r²SCAN run on BaU₂O₇ (space group #141) finished: calculated lowest direct bandgap = 2.39 eV
HSE run on NaMgAlI₆ (space group #2) finished: calculated lowest direct bandgap = 3.87 eV
HSE run on Rb₂ScInF₆ (space group #225) finished: calculated lowest direct bandgap = 4.77 eV
HSEsol run on Zn₃Al₂Te₆ (space group #157) finished: calculated lowest direct bandgap = 2.55 eV, ρ_calc = 5.18 g cm⁻³, energy above the convex hull of competing phases = 26 meV/atom
HSEsol run on AgTaSe₂ (space group #194) finished: calculated lowest direct bandgap = 0.75 eV, ρ_calc = 9.70 g cm⁻³, energy above the convex hull of competing phases = 121 meV/atom
GGA-PBE run on RbInTe₂ (space group #15) finished: calculated lowest direct bandgap = 1.75 eV
HSE run on RbLu₂AuO₄ (space group #164) finished: calculated lowest direct bandgap = 3.63 eV, ρ_calc = 8.99 g cm⁻³
HSE run on BeSiN2 (space group Pmc21) finished: calculated lowest direct bandgap = 7.02 eV, ρ_calc = 3.28 g cm⁻³, energy above the convex hull of competing phases = -137 meV/atom [experimental value: BeSiN2 (wurtzite, P63mc): density 3.12 g/cm³ (pycnometric)]